Within r2SCAN+rVV10, Ba2Ni2Ir (R-3m) is found to have an interband contribution to ε2 at 0.5 eV of 23, an interband contribution to ε2 at 0.75 eV of 29, an interband contribution to ε2 at 1 eV of 18, an interband contribution to ε2 at 1.25 eV of 22, an interband contribution to ε2 at 1.5 eV of 19 and an interband contribution to ε2 at 2 eV of 11.
Within DFT (r2SCAN), Zn2InGa5 (Immm) is found to have an interband contribution to ε2 at 0.5 eV of 135, an interband contribution to ε2 at 0.75 eV of 129, an interband contribution to ε2 at 1 eV of 100, an interband contribution to ε2 at 1.25 eV of 93, an interband contribution to ε2 at 1.5 eV of 67 and an interband contribution to ε2 at 2 eV of 32.
Within DFT (r2SCAN), LiSr2Si3 (Fddd) is found to have an interband contribution to ε2 at 0.5 eV of 13, an interband contribution to ε2 at 0.75 eV of 9.3, an interband contribution to ε2 at 1 eV of 12, an interband contribution to ε2 at 1.25 eV of 16, an interband contribution to ε2 at 1.5 eV of 8.7 and an interband contribution to ε2 at 2 eV of 9.6.
Within DFT (r2SCAN), NiPd2Te2 (Ibam) is found to have an interband contribution to ε2 at 3 eV of 8.7 and an interband contribution to ε2 at 5 eV of 6.7.
V5CrFe2 (I4/mmm) was studied in DFT (r2SCAN), where its interband contribution to ε2 at 0.5 eV equals 53, its interband contribution to ε2 at 0.75 eV equals 44, its interband contribution to ε2 at 1 eV equals 41, its interband contribution to ε2 at 1.25 eV equals 36, its interband contribution to ε2 at 1.5 eV equals 30 and its interband contribution to ε2 at 2 eV equals 28.
Mg5HfIr6 (Cmmm) was studied in DFT (r2SCAN), where its interband contribution to ε2 at 3 eV equals 10 and its interband contribution to ε2 at 5 eV equals 8.7.
Within DFT (r2SCAN), Ca2CuAl (Amm2) is found to have an interband contribution to ε2 at 0.5 eV of 38, an interband contribution to ε2 at 0.75 eV of 32, an interband contribution to ε2 at 1 eV of 19, an interband contribution to ε2 at 1.25 eV of 15, an interband contribution to ε2 at 1.5 eV of 15 and an interband contribution to ε2 at 2 eV of 7.7.
Fe6NiRh (Cmmm) was studied in DFT (r2SCAN), where its interband contribution to ε2 at 3 eV equals 17 and its interband contribution to ε2 at 5 eV equals 6.0.
Within DFT (r2SCAN), Ni2PdZn8 (Cmmm) is found to have an interband contribution to ε2 at 0.5 eV of 73, an interband contribution to ε2 at 0.75 eV of 42, an interband contribution to ε2 at 1 eV of 26, an interband contribution to ε2 at 1.25 eV of 19, an interband contribution to ε2 at 1.5 eV of 15 and an interband contribution to ε2 at 2 eV of 11.
SrMgNi4 (F-43m) was studied in DFT (r2SCAN), where its interband contribution to ε2 at 3 eV equals 8.7 and its interband contribution to ε2 at 5 eV equals 5.6.
MgRhIn4 (I4/mcm) was studied in DFT (r2SCAN), where its interband contribution to ε2 at 3 eV equals 18 and its interband contribution to ε2 at 5 eV equals 5.3.
Within DFT (r2SCAN), Ca2IrGa2 (C2/m) is found to have an interband contribution to ε2 at 0.5 eV of 67, an interband contribution to ε2 at 0.75 eV of 36, an interband contribution to ε2 at 1 eV of 27, an interband contribution to ε2 at 1.25 eV of 19, an interband contribution to ε2 at 1.5 eV of 18 and an interband contribution to ε2 at 2 eV of 15.
CaPdAg (Imma) was studied in DFT (r2SCAN), where its interband contribution to ε2 at 3 eV equals 8.0 and its interband contribution to ε2 at 5 eV equals 4.0.
La2Rh5Ga2Sn (P4/mbm) was studied in DFT (r2SCAN), where its interband contribution to ε2 at 3 eV equals 13 and its interband contribution to ε2 at 5 eV equals 11.
Hf2SnC MAX phase was studied in DFT (r2SCAN), where its interband contribution to ε2 at 3 eV equals 16 and its interband contribution to ε2 at 5 eV equals 12.
Within DFT (r2SCAN), ScGaAl (P-6m2) is found to have an interband contribution to ε2 at 0.5 eV of 15, an interband contribution to ε2 at 0.75 eV of 21, an interband contribution to ε2 at 1 eV of 29, an interband contribution to ε2 at 1.25 eV of 30, an interband contribution to ε2 at 1.5 eV of 27 and an interband contribution to ε2 at 2 eV of 20.
Within DFT (r2SCAN), Rh3Ir4 (I4/mmm) is found to have an interband contribution to ε2 at 0.5 eV of 195, an interband contribution to ε2 at 0.75 eV of 79, an interband contribution to ε2 at 1 eV of 54, an interband contribution to ε2 at 1.25 eV of 46, an interband contribution to ε2 at 1.5 eV of 43 and an interband contribution to ε2 at 2 eV of 37.
Ni3RuSi2 (Pmc21) was studied in DFT (r2SCAN), where its interband contribution to ε2 at 3 eV equals 15 and its interband contribution to ε2 at 5 eV equals 8.4.
Within DFT (r2SCAN), KZn13 (Fm-3c) is found to have an interband contribution to ε2 at 3 eV of 18 and an interband contribution to ε2 at 5 eV of 3.2.
Ba2GaSn3 (Cm) was studied in DFT (r2SCAN), where its interband contribution to ε2 at 0.5 eV equals 16, its interband contribution to ε2 at 0.75 eV equals 9.3, its interband contribution to ε2 at 1 eV equals 8.9, its interband contribution to ε2 at 1.25 eV equals 9.9, its interband contribution to ε2 at 1.5 eV equals 12 and its interband contribution to ε2 at 2 eV equals 15.
Ni5GaAl4 (P4/mmm) was studied in DFT (r2SCAN), where its interband contribution to ε2 at 0.5 eV equals 7.2, its interband contribution to ε2 at 0.75 eV equals 2.2, its interband contribution to ε2 at 1 eV equals 1.7, its interband contribution to ε2 at 1.25 eV equals 3.4, its interband contribution to ε2 at 1.5 eV equals 4.0 and its interband contribution to ε2 at 2 eV equals 6.2.
MgRh2PtB (P4/mmm) was studied in DFT (r2SCAN), where its interband contribution to ε2 at 3 eV equals 11 and its interband contribution to ε2 at 5 eV equals 4.9.
La2Rh3CuAs4 (P-4m2) was studied in DFT (r2SCAN), where its interband contribution to ε2 at 0.5 eV equals 62, its interband contribution to ε2 at 0.75 eV equals 37, its interband contribution to ε2 at 1 eV equals 27, its interband contribution to ε2 at 1.25 eV equals 23, its interband contribution to ε2 at 1.5 eV equals 16 and its interband contribution to ε2 at 2 eV equals 9.1.
Within DFT (r2SCAN), FeAlSi (I4mm) is found to have an interband contribution to ε2 at 0.5 eV of 16, an interband contribution to ε2 at 0.75 eV of 9.1, an interband contribution to ε2 at 1 eV of 10, an interband contribution to ε2 at 1.25 eV of 11, an interband contribution to ε2 at 1.5 eV of 8.4 and an interband contribution to ε2 at 2 eV of 11.